Simulation summary

crystal, symmetry, method, bulk modulus [GPa]
CuIr₂Ru, #123, DFT-HSE06, 293